[r2SCAN] TaS2F in Imma: DOS within ~0.2 eV of EF = 0.137 states/eV per atom
[PBEsol] VAl in No. 11, with the lattice vectors of NbAl: computed VBM–CBM gap = 0.0 eV
[r2SCAN+D4] Ba2SeH2 in No. 164: effective mass of electrons = 0.66 m_0
[r2SCAN] MoPt2 in No. 71, (100) plane strained biaxially by +1.6%: DOS within ~0.2 eV of EF = 0.617 states/eV per atom, mean carrier speed at the Fermi energy = 5.254 10⁵ m/s, E_strained − E_unstrained = 13.20 meV/atom, direction-averaged in-plane stress σip (positive for tension) = 8.594 GPa
[PBEsol] sodium triniobate (NaNb3O8) in No. 15: average ε∞ = 5.483, orientationally averaged refractive index in the long-wavelength limit = 2.341
[HSE06] Pb2CdSn3Se6 in No. 12: formation enthalpy = -0.5 eV/atom
[AM05] Zr4CN3 in No. 166, at p = 6 GPa: DOS within ~0.2 eV of EF = 0.299 states/eV per atom
[TASK] Sc2B3N5 in No. 44 (remark: doubtful: the gap is so narrow that the bands may be inverted): direction-averaged hole mass mh (harmonic mean) = 0.615 m_0
[r2SCAN+D3(BJ)] Rb2WO2F4 in No. 12, with the lattice vectors of K2WO2F4: low-frequency dielectric constant = 7
[r2SCAN] Zr4V4Al3Ga in Amm2 (remark: without LO-TO splitting): highest-frequency Γ mode without LO–TO splitting = 366 cm-1
[HSE06] Zr2Mo2CN3 in No. 65, with the lattice vectors of Zr2Nb2CN3: computed VBM–CBM gap = 0.0 eV
[LDA] Ba2AgO3 in No. 71: average volume per atom = 17 Å^3/atom